formula; method; remark; result
amorphous Si oxynitride with 44% N; r2SCAN with HSE06's shift; a learned potential made the glass; "computed E_Tauc 5.49 eV; refractive index (633 nm) 1.748"
amorphous CaZrMgB alloy (atomic ratio Ca:Zr:Mg:B = 68:20:5:7); r²SCAN; a learned potential made the glass; "volumetric mass density 2.214 g/cm^3; CN_avg 12.0; average bond distance 3.652 angstrom; ΔE_form 0.101 eV atom⁻¹"
amorphous Ca70Zr20N10; r²SCAN; a learned potential made the glass; "volumetric mass density 2.248 g/cm^3; CN_avg 11.5; average bond distance 3.642 angstrom; ΔE_form -0.142 eV atom⁻¹"
a-La–Hf–Pb–Si–O (17.1 at.% La, 9.7 at.% Hf, 7.8 at.% Pb, 4.3 at.% Si and 61.2 at.% O); r2SCAN+rVV10; a learned potential made the glass; "volumetric mass density 7.097 g/cm^3; Young's modulus 75.5 GPa; mean cationic coordination number ⟨CN⟩ 5.79; average bond distance 2.306 angstrom; ΔE_form -3.26 eV atom⁻¹"
amorphous Ge33Si17Se50; r²SCAN; a learned potential made the glass; εs 13.0
a-Si–Ca–O–N (34.7 at.% Si, 2.2 at.% Ca, 46.1 at.% O and 17 at.% N); r2SCAN+rVV10; a learned potential made the glass; "volumetric mass density 2.426 g/cm^3; Young's modulus 92.4 GPa; mean cationic coordination number ⟨CN⟩ 4.13; average bond distance 1.736 angstrom; ΔE_form -2.37 eV atom⁻¹"
a-InGeSe (atomic ratio In:Ge:Se = 9:36:55); r2SCAN+rVV10; a learned potential made the glass; "volumetric mass density 4.961 g/cm^3; Young's modulus 29.5 GPa; CN_avg 3.12; average bond distance 2.546 angstrom; ΔE_form -0.238 eV atom⁻¹"
a-GeTeS (atomic ratio Ge:Te:S = 20:45:35); r²SCAN; a learned potential made the glass; εs 16.2
a-Zr–La–Nb–O (18.4 at.% Zr, 10.2 at.% La, 5.5 at.% Nb and 65.9 at.% O); r²SCAN; a learned potential made the glass; εs 22.6
a-Al–Si–Ca–O (28.3 at.% Al, 7.1 at.% Si, 3.9 at.% Ca and 60.6 at.% O); r2SCAN+rVV10; a learned potential made the glass; "volumetric mass density 2.963 g/cm^3; Young's modulus 120 GPa; mean cationic coordination number ⟨CN⟩ 4.63; average bond distance 1.864 angstrom; ΔE_form -3.19 eV atom⁻¹"
a-Si–Mg–O (28.3 at.% Si, 7.5 at.% Mg and 64.2 at.% O); r²SCAN; a learned potential made the glass; computed bandgap with tail states 4.45 eV
amorphous La60Ti25Zr10Si5 oxide; r2SCAN with HSE06's shift; a learned potential made the glass; "computed E_Tauc 4.71 eV; refractive index (633 nm) 2.098"
amorphous Nb50La27Hf23 oxide; r2SCAN with HSE06's shift; a learned potential made the glass; "computed E_Tauc 4.52 eV; refractive index (633 nm) 2.092"
a-SiTeSe (atomic ratio Si:Te:Se = 5:32:63); r2SCAN+rVV10; a learned potential made the glass; "volumetric mass density 4.745 g/cm^3; Young's modulus 16.3 GPa; CN_avg 2.19; average bond distance 2.505 angstrom; ΔE_form 0.0305 eV atom⁻¹"
a-Zn–Mg–Sn–O (33.8 at.% Zn, 7 at.% Mg, 6.1 at.% Sn and 53.1 at.% O); r2SCAN+rVV10; a learned potential made the glass; "volumetric mass density 5.453 g/cm^3; Young's modulus 102 GPa; mean cationic coordination number ⟨CN⟩ 4.46; average bond distance 2.002 angstrom; ΔE_form -1.77 eV atom⁻¹"
a-GeSbSeS (atomic ratio Ge:Sb:Se:S = 7:35:8:50); r²SCAN; a learned potential made the glass; εs 18.4
a-Si–Y–Ta–Al–O (12 at.% Si, 9.9 at.% Y, 8.2 at.% Ta, 4.1 at.% Al and 65.7 at.% O); r²SCAN; a learned potential made the glass; computed bandgap with tail states 4.03 eV
a-Si–P–O (31.4 at.% Si, 1.7 at.% P and 66.9 at.% O); r2SCAN+rVV10; a learned potential made the glass; "volumetric mass density 2.238 g/cm^3; Young's modulus 61.7 GPa; mean cationic coordination number ⟨CN⟩ 3.99; average bond distance 1.619 angstrom; ΔE_form -2.91 eV atom⁻¹"
a-Zn–Ge–In–O (29.7 at.% Zn, 11.4 at.% Ge, 2.6 at.% In and 56.3 at.% O); r²SCAN; a learned potential made the glass; εs 11.6
a-GaAgSiS (atomic ratio Ga:Ag:Si:S = 15:10:25:50); r2SCAN with HSE06's shift; a learned potential made the glass; refractive index (1550 nm) 2.517
a-Si–Ti–La–Zr–O (17.5 at.% Si, 8.6 at.% Ti, 6.2 at.% La, 2.1 at.% Zr and 65.6 at.% O); r2SCAN+rVV10; a learned potential made the glass; "volumetric mass density 3.686 g/cm^3; Young's modulus 80.4 GPa; mean cationic coordination number ⟨CN⟩ 4.99; average bond distance 1.968 angstrom; ΔE_form -3.24 eV atom⁻¹"
a-Al–La–Ta–O (12.9 at.% Al, 12.9 at.% La, 10.1 at.% Ta and 64 at.% O); r²SCAN; a learned potential made the glass; energy of formation per atom -3.327 eV atom⁻¹
a-Hf–Si–O–N (33.1 at.% Hf, 5.4 at.% Si, 30.8 at.% O and 30.8 at.% N); r2SCAN with HSE06's shift; a learned potential made the glass; "computed E_Tauc 3.41 eV; refractive index (633 nm) 2.386"
a-La–Ta–Hf–O (24.3 at.% La, 9.7 at.% Ta, 1.8 at.% Hf and 64.2 at.% O); r2SCAN with HSE06's shift; a learned potential made the glass; "computed E_Tauc 5.15 eV; refractive index (633 nm) 2.068"